Simulation summary

## TaS2F (Imma)
mBEEF results
average volume per atom: 23.0 Å³/atom

## RuPSe (P21/c, #14)
optPBE-vdW results
average volume per atom: 17.0 Å³/atom

## ruthenium monosilicide (R-3m, #166)
SCAN+rVV10 results
average volume per atom: 12.1 Å³/atom

## BaPdSiGe2 (I4mm)
MS0 results
average volume per atom: 20.7 Å³/atom